Crystal; Space group; Case; Method; Remark; Result
Mg2TeO5; Cmcm; -; HSE06; -; calculated lowest direct band-gap energy E_dir 4.108 eV
Y2ScCu3; P4/mmm; -; r2SCAN; -; ρλ figure of merit for c-axis transport 13.31 10⁻¹⁶ Ω m²
Al7P2Sb5; R3m; using the Ga7P2Sb5 cell parameters; r2SCAN; -; "average nearest-neighbor distance 2.527 Å; average nearest-neighbor distance at the 4-coordinate Al site 2.579 Å"
Mg2SeTe; P3m1; at p = 3 GPa; SCAN; -; mean atomic volume 28 A^3/atom
ZrV3C4; Pmm2; -; vdW-DF-C09; -; mean atomic volume 12 A^3/atom
ZnPt2Si2; C2/m; -; r2SCAN; without LO-TO splitting; highest optical phonon frequency at Γ 434 cm⁻¹
Ni2B; C2/m; -; HSEsol; -; density of states within about 0.2 eV of the Fermi energy 0.297 states/eV per atom
BaScSiF; P4/nmm; -; MACE-MPA-0 (machine-learned potential); -; lowest zone-center optical phonon frequency (negative if imaginary) 60.30 cm⁻¹